First-principles data

DFT (r2SCAN) predicts that iron ruthenium fluoride (FeRuF8) in C2/m has a cell volume per atom of 15.6 Å³/atom.
r2SCAN+U+rVV10 gives cesium iron chloride (Cs2FeCl4) in I4/mmm a calculated direct gap E_g^dir of 3.43 eV.
r2SCAN+rVV10 gives magnesium tellurite in R3c a magnetization M of 0.00 μB per atom.
HSEsol gives half-Heusler lithium zinc arsenide in F-43m a cell volume per atom of 16.9 Å³/atom.
DFT (r2SCAN) predicts that K5IO6 in P31m has a ΔH_f of -1.28 eV per atom.
r2SCAN+rVV10 predicts that aluminum actinium chloride (AlAcCl6) in P2_1/m has a ΔH_f of -2.32 eV per atom.
DFT (r2SCAN) predicts that cesium palladium hydride (Cs2PdH4) in P4_2/mnm has a magnetization M of 0.00 μB per atom.
DFT (r2SCAN) predicts that sodium vanadium trioxide in P4mm has a ΔH_f of -2.43 eV per atom. Experimentally, NaVO3 (monoclinic, C2/c) has a formation enthalpy of -1191.6 kJ/mol (298 K).
r2SCANh predicts that strontium ruthenium hydride (Sr2RuH4) in I4/mmm has a calculated band gap of 0.35 eV.
DFT (r2SCAN) predicts that potassium thallium silver sulfide (KTlAg2S2) in Pm has an ε_elec from r2SCAN of 6.65.
G₀W₀@r2SCAN gives ordered Ge0.5Si0.5HCl3 in Pmc2_1 a minimum direct band gap E_g (G0W0 on r2SCAN) of 8.50 eV and a ΔE_g (direct minus fundamental, G0W0 from r²SCAN) of 0.12 eV.
DD-RSH-CAM with spin-orbit coupling predicts that strontium magnesium zinc nitride (SrMgZnN2) in P3m1 has a calculated energy by which the lowest direct gap exceeds the band gap with the DD-RSH-CAM functional of 0.00 eV.
DFT (r2SCAN) gives Fe2Ga2S5 in R-3m a mass density of 3.90 g/cm³, a decomposition energy ΔE_d (compound minus competing phases) of 54 meV atom⁻¹ and a cohesive energy of the solid of 3.95 eV per atom.
DFT (r2SCAN) gives the Rb-Pb compound RbPb in C2/c a mass density of 5.28 g/cm³, a decomposition energy ΔE_d (compound minus competing phases) of 15 meV atom⁻¹ and a cohesive energy of the solid of 2.13 eV per atom.
DFT (r2SCAN) predicts that the Pt-Be-Al compound Pt6Be2Al7 in C2/m has a mass density of 9.94 g/cm³, a decomposition energy ΔE_d (compound minus competing phases) of 92 meV atom⁻¹, a cohesive energy of the solid of 5.36 eV per atom and a D(E_F) of 0.25 per eV per atom.
DFT (r2SCAN) predicts that Sr3Ir(CN)3 in P6_3/m has a mass density of 4.78 g/cm³ and a cohesive energy of the solid of 5.75 eV per atom.